Calculations on the gas-phase ion-pair formation e⁻ + AlH(CF3) → AlH⁺ + CF3⁻ + e⁻ with ωB97M-V//ωB97X-D3(BJ) (remark: not checked against measurements) yield a minimum energy thermochemically required for the reaction at 0 K of 8.17 eV. Calculations on Co_Zn in zincblende ZnSe (space group F-43m, No. 216) with DFT-HSE06 (remark: this method missed its lab check) yield an only stable charge state of 0.00 e. Calculations on a free-standing (11-20) film of 10 cation layers cut from wurtzite (P63mc) AlN (with 1 NH3 taken up on each face per 27 Å² cell) with one-shot HSE06 on r2SCAN+rVV10 orbitals and geometries (remark: not checked against measurements; sensitive to the arrangement of H; the k-mesh can miss a band edge) yield an EA (bulk band edge, mean of both faces) of 0.91 eV. Calculations on B_Si in sinoite (Si2N2O) (charge 0, spin 1/2, about C1 symmetry, nucleus: N with 3 Si at 1.71 to 1.75 Å, 2.83 Å from the atom with the most spin) with PBEsol on HSE06 geometries yield an isotropic part of the nitrogen-14 hyperfine tensor of 3.02 MHz, an axial part b of the ¹⁴N hyperfine interaction (A∥ = a_iso + 2b) of 2.20 MHz, a ¹⁴N quadrupole coupling constant e²qQ/h of -1.89 MHz and a site spin magnetisation (Voronoi-cell integration) of 0.043 electrons.